Calculated properties

PBE gives a neutral O vacancy (site 2 of 2) in BaYCu2O5 in P4/mmm (36-atom cell) (remark: doubtful) a DOS near E<sub>F</sub> (about ±0.4 eV) of 0.351 states/eV per atom. WC gives bcc Ta a DOS near E<sub>F</sub> (about ±0.4 eV) of 1.266 states/eV per atom. r2SCAN predicts that a neutral V interstitial in Hf2V2GeSi in P4mm (24-atom cell) has a DOS near E<sub>F</sub> (about ±0.4 eV) of 0.483 states/eV per atom. PBE predicts that W substituting for Nb in NbMoCN in P3m1 (1 in 9) has a DOS near E<sub>F</sub> (about ±0.4 eV) of 0.310 states/eV per atom. SCAN predicts that W substituting for Mo in Mo in Im-3m (12.5% W) has a DOS near E<sub>F</sub> (about ±0.4 eV) of 0.519 states/eV per atom. PBE+D3(BJ) gives HfSTe in P-6m2 a DOS near E<sub>F</sub> (about ±0.4 eV) of 0.559 states/eV per atom. PBEsol predicts that a neutral missing nickel atom in fluorite-type NiSi<sub>2</sub> (24-atom cell) has a DOS near E<sub>F</sub> (about ±0.4 eV) of 0.287 states/eV per atom. PBE predicts that Sb substituting for S (next to 2 Pt and 1 Ta) in TaPt3S2Se6 in Pm (1 in 6) has a DOS near E<sub>F</sub> (about ±0.4 eV) of 0.259 states/eV per atom.